DFT results

Compound	Symmetry	Case	Theory	Result
Mg3Ni8Sn	Cm	neutral Mg vacancy (next to 4 Mg and 12 Ni), 36-atom cell	HISS	average DOS within approximately ±0.4 eV of the Fermi level 0.518 states/eV per atom
Ba3Sr3Ca	P6_3/m	-	rev-vdW-DF2	average DOS within approximately ±0.4 eV of the Fermi level 1.580 states/eV per atom
IrAl3	P6_3/mmc	substitutional Ta on the Ir site, 12.5% Ta doping	HSE12	average DOS within approximately ±0.4 eV of the Fermi level 0.110 states/eV per atom
Mg2LaSi2	P4/mmm	neutral Si on the Mg site, periodic cell with 40 atoms	r2SCAN+SOC	average DOS within approximately ±0.4 eV of the Fermi level 0.341 states/eV per atom
Co2HfSi2	I4/mmm	substitutional Bi on the Si site, 25% Bi doping	HSE06	average DOS within approximately ±0.4 eV of the Fermi level 0.287 states/eV per atom; spin polarisation in the vicinity of the Fermi level -16.19 %; total magnetization of the cell 4.538 Bohr magnetons; largest local magnetic moment (spin contribution) 1.297 Bohr magnetons
CaZn	R-3m	Li substituting for Zn, 1 in 14	r2SCAN+rVV10	average DOS within approximately ±0.4 eV of the Fermi level 0.722 states/eV per atom
Hf2Ni9As	P4/mmm	substitutional Bi on the As site, 1 out of 4	optB88-vdW	average DOS within approximately ±0.4 eV of the Fermi level 0.426 states/eV per atom
diamond-cubic Ge	Fd-3m	substitutional Bi impurity, 1 out of 32	PBEsol	average DOS within approximately ±0.4 eV of the Fermi level 0.189 states/eV per atom